According to SG4, an atomically thin sheet of SnBiSbTe4 has a conduction band minimum below the vacuum level of 4.17 eV.
According to HSE06+D3, an atomically thin sheet of HgPF6Br (space group P1) (number of layers: 1) (remark: doubtful) has a conduction band minimum below the vacuum level of 7.27 eV.
According to PBEsol+U, the (010) surface plane of double perovskite La2ZnTiO6 (11.2 Å slab) has a conduction band minimum below the vacuum level of 2.44 eV.
According to HSE06, the (010) surface plane of ordered K0.5Na0.5C (space group Pnma) (8.2 Å slab) has a conduction band minimum below the vacuum level of 0.88 eV.
According to r²SCAN+SOC, the (110) surface plane of Ba3ZnN2O (space group P4/mmm) (14.4 Å slab) has a conduction band minimum below the vacuum level of 1.80 eV.
According to PBEsol, the (110) surface plane of ordered PbS0.5Se0.5 (space group I41/amd) (4.2 Å slab) has a conduction band minimum below the vacuum level of 3.19 eV.
At the HSE06+D3 level, an atomically thin sheet of NbTeSeI2 (space group C2/m) (2-layer) shows a conduction band minimum below the vacuum level of 3.68 eV.
According to MS-B86bl, the (010) surface plane of ordered Hg0.6Zn0.4Te (space group Imm2) (11.2 Å slab) has a conduction band minimum below the vacuum level of 4.01 eV.
According to r2SCAN, a (100) thin film of KLiS (~13 Å thick, outermost K replaced by Cs) has a conduction band minimum below the vacuum level of 0.69 eV.
According to PBEsol, the (010) surface plane of Ag2SiTe3 (space group Cc) (6.6 Å slab) has a conduction band minimum below the vacuum level of 5.08 eV.
According to r²SCAN+D3(BJ)-ATM, the (100) surface of K2RuCl4Br2 (space group I4/mmm) (10.4 Å film) has a conduction band minimum below the vacuum level of 5.92 eV.
At the r²SCAN+D3(BJ) level, the (110) surface plane of ordered Ba0.25Sr0.75S (space group P4/mmm) (15.2 Å slab) shows a conduction band minimum below the vacuum level of 1.83 eV.
At the r2SCAN level, the (100) surface plane of Cs2NiCl5 (space group I4mm) (18.0 Å slab) shows a conduction band minimum below the vacuum level of 5.90 eV.
At the N12-SX level, the (100) surface plane of MgHg4STe4 (space group I-4m2) (9.1 Å slab) shows a conduction band minimum below the vacuum level of 4.05 eV.
At the r²SCAN+rVV10 level, the (100) surface plane of Mg2SnSiP4 (space group I-4) (11.6 Å slab) shows a conduction band minimum below the vacuum level of 3.83 eV.
According to HSE06, the (101) surface plane of K2MnCl4Br2 (space group I4/mmm) (22.6 Å slab) has a conduction band minimum below the vacuum level of 5.73 eV.
According to HSE12, the (010) surface plane of SrYAuSe3 (space group P21/m) (6.1 Å slab) has a conduction band minimum below the vacuum level of 2.96 eV.
According to r2SCAN, the (001) surface plane of ordered Sn0.5Ge0.5O2 (space group C2/m) (22.3 Å slab) has a conduction band minimum below the vacuum level of 5.68 eV.
According to PBEsol, the (010) surface plane of Mg3HfTi2N6 (space group C2/m) (4.6 Å slab) has a conduction band minimum below the vacuum level of 4.08 eV.
At the BEEF-vdW level, the (100) surface of MgZn2S2Se (space group Imm2) (7.8 Å film) shows a conduction band minimum below the vacuum level of 3.81 eV.
According to HSE06, the (11-20) surface plane of ScBN2 (space group P3m1) (9.1 Å slab) has a conduction band minimum below the vacuum level of 1.21 eV.
According to PBEsol+D3(BJ), the (010) surface plane of GaAlSSe2 (space group Cc) (17.2 Å slab) has a conduction band minimum below the vacuum level of 3.74 eV.
According to HSE06, zirconium-site niobium (Nb_Zr) in a sheet of ordered Zr0.5Ti0.5I2 (site fraction 1/6) (remark: doubtful) has a conduction band minimum below the vacuum level of 3.40 eV.
According to PBEsol, the (10-10) surface plane of ordered Sn0.5Ge0.25Si0.25 (space group P-3m1) (H-capped slab of thickness 3.7 Å) has a conduction band minimum below the vacuum level of 3.91 eV.